First-principles data

1. InGa5Sb6 in P-4m2: PET-MAD-S 1.6 (machine-learned potential) bulk modulus 47 GPa